When the tetragonal MoCo2Al (110) surface (P4/mmm) (5.7 Å film) is calculated with DFT (LDA), the E_vac − EF is 4.89 eV. When the (010) surface of Sr2Pt2In (C2/c) (8.9 Å film) is calculated with vdW-DF2, the E_vac − EF is 2.59 eV. When the orthorhombic Fe5Si (010) surface (Cmmm) (5.9 Å film) is calculated with DFT-HSE06 (remark: doubtful), the E_vac − EF is 4.95 eV. When the orthorhombic Ca2Ni (010) surface (Pnma) (5.9 Å film) is calculated with DFT-r2SCAN, the E_vac − EF is 2.80 eV. We ran rev-vdW-DF2 on a 2D form of monoclinic Hf3S2SeTe3 (Cm) (2 layers) and found that its E_vac − EF is 4.99 eV. We ran MS-B86bl on a (0001) film of CoCu4 (about 10 Å thick ({111} on the underlying cubic axes), with Ru for the outermost Cu) and found that its E_vac − EF is 5.51 eV. When the (001) surface of Ru2Si (C2/m) (5.4 Å film) is calculated with r2SCAN+rVV10, the E_vac − EF is 4.68 eV. When the hexagonal Ta2Co3Si (10-10) surface (P6_3/mmc) (12.5 Å film) is calculated with DFT-PBEsol, the E_vac − EF is 4.60 eV. When the orthorhombic BaZnSn2 (001) surface (Cmcm) (7.1 Å film) is calculated with DFT-r2SCAN, the E_vac − EF is 3.87 eV. When the orthorhombic MnPt3Cu (001) surface (Cmcm) (5.8 Å film) is calculated with HSE12s (remark: not the ground state), the E_vac − EF is 4.82 eV. When the (110) surface of Ti2VCN2 (I4/mmm) (8.3 Å film) is calculated with DFT (LDA), the E_vac − EF is 3.81 eV. When the tetragonal Hf3Mn2Ag (110) surface (P4/mmm) (8.8 Å film) is calculated with DFT-r2SCAN (remark: doubtful), the E_vac − EF is 4.06 eV. When the hexagonal ZrNi2Sn (11-20) surface (P6_3/mmc) (10.6 Å film) is calculated with HISS, the E_vac − EF is 4.48 eV. We ran DFT-r2SCAN on a (110) slab of LaScAgGa (about 13 Å thick) and found that its E_vac − EF is 3.14 eV. When the (001) surface of ZrInSn (Cmcm) (4.2 Å film) is calculated with r2SCAN+SOC, the E_vac − EF is 4.09 eV. We ran vdW-DF-C09 on the (100) surface of ScGeO (P4/nmm) (5.5 Å film) and found that its E_vac − EF is 3.07 eV. We ran DFT-r2SCAN on the cubic Sc2Ir6B (111) surface (Fm-3m) (9.2 Å film) and found that its E_vac − EF is 5.14 eV. We ran DFT-PBEsol on the tetragonal ZrNiSi (001) surface (P4/nmm) (12.7 Å film) and found that its E_vac − EF is 3.06 eV. When a neutral sulfur vacancy (site 1 of 8) in a sheet of HfZr2TiS8 (36-atom cell) is calculated with DFT-HSE06, the E_vac − EF is 5.02 eV. We ran DFT-r2SCAN on a (100) slab of Sc5SiSe4 (about 9 Å thick ({310} on the underlying cubic axes), with S for the outermost Se) and found that its E_vac − EF is 2.92 eV. We ran DFT-HSE06 on the trigonal Co5Pd3 (11-20) surface (P3m1) (6.5 Å film) (remark: doubtful: the run may have ended in a false, metastable or unconverged electronic or spin state) and found that its E_vac − EF is 4.28 eV. When the tetragonal Mg2Ru2Sn (100) surface (P4/mbm) (9.9 Å film) is calculated with DFT-PBEsol, the E_vac − EF is 3.92 eV. We ran DFT-PBEsol on the monoclinic LaRhSi2 (100) surface (P2_1/m) (8.8 Å film) and found that its E_vac − EF is 2.86 eV. We ran DFT-r2SCAN on a (001) slab of NiCuTe (about 12 Å thick (on the ordered crystal's own axes), with Ag for the outermost Cu) and found that its E_vac − EF is 4.17 eV. We ran DFT-HSE06 on the tetragonal Mg4Au3Ga (110) surface (P4/mmm) (6.9 Å film) and found that its E_vac − EF is 4.00 eV. When the monoclinic Pd8Au3 (001) surface (C2/m) (9.7 Å film) is calculated with DFT-r2SCAN, the E_vac − EF is 4.89 eV. We ran LDA+SOC on a (0001) slab of CaY3 (about 11 Å thick ({0001} on the underlying hexagonal axes)) and found that its E_vac − EF is 3.30 eV. We ran DFT-PBEsol on the monoclinic CsCo3O6 (100) surface (C2/m) (9.4 Å film) and found that its E_vac − EF is 5.23 eV. We ran DFT-PBEsol on the tetragonal CaScSb (001) surface (I4/mmm) (16.0 Å film) and found that its E_vac − EF is 2.14 eV. We ran DFT-PBEsol on the rhombohedral RuNi2Cu2 (11-20) surface (R-3m) (8.9 Å film) and found that its E_vac − EF is 4.59 eV. We ran DFT-HSE06 on a (110) slab of ScHfZn2 (about 9 Å thick, with Ag for the outermost Hf) and found that its E_vac − EF is 3.63 eV. We ran SOGGA on a (001) slab of TiNiCu2 (about 10 Å thick ({001} on the underlying tetragonal axes), with Ag for the outermost Cu) and found that its E_vac − EF is 4.31 eV.